DFT results

MnIr₂Ni₆ (P1̄, triclinic), (001) facet, slab thickness = 21.6 Å by r2SCAN+rVV10 (remark: not the ground state; doubtful: it includes the strain energy of another functional's geometry) → surface energy 2.8 J m⁻²
Ti₂TaNi (P4/mmm, tetragonal), (110) facet, slab thickness = 6.3 Å by SOGGA → surface energy 2.4 J m⁻²
YAu₂ (I4/mmm, tetragonal), (001) facet, slab thickness = 8.9 Å by PBEsol → surface energy 1.5 J m⁻²
MoFePtNi (I4̄m2, tetragonal), (100) facet, slab thickness = 7.2 Å by PBEsol → surface energy 2.8 J m⁻²
CaPdGe (P2₁/c, monoclinic), (010) facet, slab thickness = 11.4 Å by HSE06 (remark: doubtful: it includes the strain energy of another functional's geometry) → surface energy 1.1 J m⁻²
CoNiInSb (P21), (001) surface, 15.3 Å film by MACE-MPA-0 (machine-learned potential) → surface energy 0.4 J m⁻²
BaNiSi (Cmce, orthorhombic), (001) facet, slab thickness = 3.8 Å by PBEsol → surface energy 1.1 J m⁻²
BaMg2S3 (Immm), (010) surface, 5.2 Å film by HSE06 → surface energy 0.4 J m⁻²
La₂Sc (R32, rhombohedral), (101̄0) facet, slab thickness = 7.1 Å by LDA (remark: doubtful: it includes the strain energy of another functional's geometry) → surface energy 1.0 J m⁻²
Sr₃Mg₂Zn₇ (C2/m, monoclinic), (100) facet, slab thickness = 14.0 Å by PBEsol → surface energy 0.7 J m⁻²
HfV₆Sn₆ (P6/mmm, hexagonal), (101̄1) facet, slab thickness = 4.1 Å by PBEsol → surface energy 1.5 J m⁻²
Sc₂NiIn₂Sn₄ (Cmmm, orthorhombic), (110) facet, slab thickness = 12.4 Å by SG4 (remark: doubtful: it includes the strain energy of another functional's geometry) → surface energy 1.1 J m⁻²